Simulation summary

When a B atom (bonded to 3 F, and to O of the surface) of intact adsorbed BF3 on α-quartz SiO2(0001) with 9.7 geminal silanols per nm² (coverage 0.70 per nm²) is calculated with r2SCAN on r2SCAN+rVV10 geometries, the net Bader charge of the boron atom in the ground state is 2.46 e, the Bader charge of B with the core hole (hole charge included) is 2.34 e and the core-hole-induced increase in the adsorbate's Bader electron count (overestimates CT) is 0.37. We ran DFT-r2SCAN on oxygen on the nitrogen site in h-BN (at the measured lattice, charge +1, atom: B with 2 N at 1.41 Å and 1 O at 1.49 Å, 1.5 Å from the defect) and found that its net Bader charge on B in the ground state is 2.25 e and its change in B Bader charge relative to the perfect crystal is 0.03 e. When a B atom (in B2H5; bonded to 3 H and B, and to 2 Mo of the surface) of reacted B2H6 (split into B2H5 (on Mo) and H (on Mo)) on bare Mo(110) (coverage 0.89 per nm²) is calculated with r2SCAN on r2SCAN+rVV10 geometries (remark: other products may be lower), the net Bader charge of the boron atom in the ground state is 1.00 e, the Bader charge of B with the core hole (hole charge included) is -0.57 e and the core-hole-induced increase in the adsorbate's Bader electron count (overestimates CT) is 0.87. We ran DFT-r2SCAN on interstitial boron (B_i) diffusion in TaC (Fm-3m) (highest saddle point along the three-dimensional migration path, B with 2 C in its first coordination shell) and found that its B Bader charge is 1.03 e and its V_Bader(B) is 4.0 Å^3. We ran DFT-r2SCAN on B on Si's site at the coherent twin boundary on (111) in SiC (F-43m) (rotation-type twin, total supercell charge -1) and found that its net atomic charge of B from Bader analysis, site nearest the fault plane is 1.73 e, its nearest-neighbour distance of B at the site closest to the fault plane is 1.768 Å, its QTAIM charge of B at a site remote from the fault is 1.74 e and its nearest-neighbor distance of B far from the fault is 1.768 Å. We ran DFT-r2SCAN on a single B atom inserted into amorphous Ta2N (in one cell, at the most stable site, with nearby atoms Ta 2.24, Ta 2.25, Ta 2.27, Ta 2.42, Ta 2.43, Ta 2.51, Ta 2.78 Å away) (remark: a learned potential made the glass) and found that its net Bader charge of the boron atom is -1.59 e, its rough estimate of the partial volume of boron is 5.4 Å^3 and its max. host atom displacement (Ta moves most) is 0.20 Å. When a B atom (in BCl2; bonded to 2 Cl, and to O of the surface) of the adsorbed product of the step O-H* + BCl3 → O-BCl2* + HCl on hydroxylated α-Al2O3(0001) termination with 15.3 μ-OH/nm² (adsorbate coverage of 0.73 per nm²) is calculated with r2SCAN on r2SCAN+rVV10 geometries (remark: the product may have lower forms; less sure, as electrons probably drifted into a level that the hole pulls down), the Bader charge of B with the core hole (hole charge included) is 1.23 e and the core-hole-induced increase in the adsorbate's Bader electron count (overestimates CT) is 0.60. We ran DFT-r2SCAN on cleavage through a sheet of interstitial B in the (0001) plane of Ru (P63/mmc) (B coverage 3.95 atoms nm⁻² or 1 per 4 primitive 1×1 cells, no net cell charge, cleavage through a 2.13 Å interlayer gap, B on the relaxed free surface after separation) and found that its B Bader charge is 0.06 e, its d_min(B-Ru) is 2.012 Å and its z(B) − z(topmost host atom) is 1.16 Å. We ran r2SCAN on r2SCAN+rVV10 geometries on a B atom (bonded to 3 O) of gaseous triisopropoxyborane (B(OiPr)3) (one molecule in free space) and found that its net Bader charge of the boron atom in the ground state is 2.35 e and its Bader charge of B with the core hole (hole charge included) is 2.06 e. We ran DFT-r2SCAN on B on In's site at the I1 stacking fault on (0001) in InN (P63mc) (defect charge of 0) and found that its net atomic charge of B from Bader analysis, site nearest the fault plane is 2.15 e, its nearest-neighbour distance of B at the site closest to the fault plane is 1.674 Å, its QTAIM charge of B at a site remote from the fault is 2.22 e, its nearest-neighbor distance of B far from the fault is 1.545 Å and its defect relaxation volume away from the fault, in the bulk-like region is -18.8 Å^3. We ran DFT-r2SCAN on interstitial boron in Al3Sc (Pm-3m) (ground-state configuration, B adjacent to 4 Al and 2 Sc) and found that its B Bader charge is -3.35 e and its V_Bader(B) is 20.7 Å^3. We ran DFT-r2SCAN on B on Al's site at the I1 stacking fault on (0001) in AlN (P63mc) (defect charge of 0) and found that its net atomic charge of B from Bader analysis, site nearest the fault plane is 2.17 e, its nearest-neighbour distance of B at the site closest to the fault plane is 1.679 Å, its QTAIM charge of B at a site remote from the fault is 2.18 e, its nearest-neighbor distance of B far from the fault is 1.653 Å and its defect relaxation volume away from the fault, in the bulk-like region is -10.0 Å^3. We ran r2SCAN on r2SCAN+rVV10 geometries on a B atom (in BClH2N; bonded to N and Cl, and to N of the surface) of the adsorbed product of the step N-BCl2* + NH3 → N-BCl(NH2)* + HCl (earlier: BCl3 binds at N-H and loses Cl as HCl) on β-Si3N4 (0001) facet functionalized with NH2 at 6.0/nm² and NH at 6.0/nm² (adsorbate coverage of 0.67 per nm²) (remark: the product may have lower forms) and found that its net Bader charge of the boron atom in the ground state is 2.19 e, its Bader charge of B with the core hole (hole charge included) is 1.29 e and its core-hole-induced increase in the adsorbate's Bader electron count (overestimates CT) is 0.72. We ran DFT-r2SCAN on B trapped at a vacancy of Ti in TiN (Fm-3m) (B in 3-fold N coordination) and found that its B Bader charge is 2.14 e and its V_Bader(B) is 2.3 Å^3. We ran DFT-r2SCAN on ZrB2 (P6/mmm) (AlB2-type structure) and found that its Bader charge of B (on the site beside 3 B) is -0.81 e and its Bader charge of Zr (on the site beside 12 B) is 1.62 e. When interstitial boron (B_i) diffusion in CoAl (Pm-3m) (at the top of the highest barrier on the 3D diffusion pathway, 4 Co and 2 Al neighboring B) is calculated with DFT-r2SCAN (remark: run without spin, though r2SCAN would give the crystal moments), the B Bader charge is -1.21 e and the V_Bader(B) is 9.9 Å^3. When B migration by the interstitial mechanism in Cu (Fm-3m) (at the highest saddle for diffusion in three dimensions, B next to 6 Cu) is calculated with DFT-r2SCAN, the B Bader charge is -0.12 e and the V_Bader(B) is 7.4 Å^3. We ran DFT-r2SCAN on B on Ge's site next to interstitial H in diamond-cubic Ge (Fd-3m) (at the measured lattice, charge 0, atom: B with 1 H at 1.31 Å and 3 Ge at 2.12 to 2.13 Å, part of the defect) and found that its net Bader charge on B in the ground state is 0.08 e. When the complex formed by boron on the magnesium site and interstitial hydrogen in periclase (MgO) (charge +2, atom: B with 3 O at 1.39 to 1.40 Å and 3 Mg at 2.39 to 2.42 Å, part of the defect) is calculated with DFT-r2SCAN, the net Bader charge on B in the ground state is 2.32 e. When the complex formed by boron on the gallium site and a missing gallium atom in cubic GaAs (charge -3, atom: B with 4 As at 2.13 to 2.19 Å, part of the defect) is calculated with DFT-r2SCAN, the net Bader charge on B in the ground state is 0.20 e. When a B atom (bonded to 3 Cl, and to Si of the surface) of intact adsorbed BCl3 on clean NiSi(010) (Pnma setting, b the shortest axis) (adsorbate coverage of 0.89 per nm²) is calculated with r2SCAN on r2SCAN+rVV10 geometries (remark: the thin slab distorts; the surface is metastable, as it has a lower form; at best metastable, as a reacted form is lower), the net Bader charge of the boron atom in the ground state is 0.92 e, the Bader charge of B with the core hole (hole charge included) is -0.10 e and the core-hole-induced increase in the adsorbate's Bader electron count (overestimates CT) is 0.78. We ran DFT-r2SCAN on interstitial boron (B_i) diffusion in TiSi2 (Fddd) (highest saddle point for 3D diffusion, B coordinated by 4 Si and 1 Ti, host Si displaced from lattice sites) and found that its B Bader charge is -1.55 e and its V_Bader(B) is 12.3 Å^3. When B trapped at a vacancy of Al in TiAl3 (I4/mmm) (most favorable of the nonequivalent Al sites, B surrounded by 4 Ti and 8 Al atoms) is calculated with DFT-r2SCAN, the B Bader charge is -1.28 e and the V_Bader(B) is 15.8 Å^3. We ran DFT-r2SCAN on the complex formed by boron on the gallium site and oxygen on the nitrogen site in wurtzite GaN (P63mc) (charge +1, atom: B with 3 N at 1.53 to 1.54 Å, part of the defect) and found that its net Bader charge on B in the ground state is 2.20 e.